| Crystal | Space group | System | Theory | Mean atomic volume [A^3/atom] |
|---|---|---|---|---|
| BiSb3Se2Te4 | Cm | +1.6% biaxial strain in the (001) plane | PBEsol | 31.1 |
| SnCu3Ag3Sb | Pmm2 | -1% biaxial strain parallel to (001) | PBEsol | 16.3 |
| SnGeGaSb3Te8 | Pm | - | PBE+D3(BJ) | 28.9 |
| ordered NiZnSb0.5As0.5 | P4mm | under uniaxial strain of -0.5% in the [001] direction | PBEsol | 14.6 |